YScZr2As4 in P2/m, no. 10 | r2SCAN | average interband ε₂ between 800 and 2500 nm 8.1
TiAuSi in Pnma, no. 62 | r2SCAN | Ti 3d electron count per atom (filled states) 3.0 | titanium 3d band centre (filled states only, Fermi level at zero) -1.80 eV | Au 5d electron count per atom (filled states) 9.5 | gold 5d band centre (filled states only, Fermi level at zero) -6.30 eV | Si 3p electron count per atom (filled states) 3.3 | silicon 3p band centre (filled states only, Fermi level at zero) -4.22 eV
Cd2FeSbO6 in R3, no. 146 | HSE06 | calculated VBM–CBM gap 2.9 eV
Zr5Co2Pd2 in Cmce, no. 64 | r2SCAN | ΔE_f -0.3 eV atom⁻¹
arsenic(III) selenide in C2/m, no. 12 | HSE06+SOC | electron effective mass along the lightest direction 0.10 mₑ | largest eigenvalue of the electron effective-mass tensor 4.3 mₑ | conduction-band density-of-states effective mass 0.65 mₑ | effective DOS N_c (T = 300 K) 1.3e+19 per cm³ | hole mass 0.61 mₑ | m_h* in the lightest direction 0.42 mₑ [observed: As2Se3 (phase not stated): electron mass 0.36 m_e]
Li2InRhO4 in P2/m, no. 10 | r2SCAN | volume per atom 10 Å3/atom
PuTaN3 in Pnma, no. 62 | r2SCAN | conduction-band density-of-states effective mass 1.5 mₑ | effective DOS N_c (T = 300 K) 4.7e+19 per cm³ | spacing of the two lowest conduction bands in the spin channel of the CBM 0.03 eV | hole mass 0.53 mₑ | hole DOS effective mass 0.47 mₑ | N_v at 300 K 8.2e+18 per cm³
K2CdFeO4 in I-4, no. 82 | r2SCAN+U shifted to the HSE06 gap | refractive index in the long-wavelength limit 1.96 | electronic dielectric constant 3.85 | refractive index at a wavelength of 589 nm 2.11 | zero-frequency electronic birefringence Δn(0) 0.230 | birefringence at 589 nm 0.303 | optical absorption edge at 1 μm⁻¹ (direct transitions only) 2.67 eV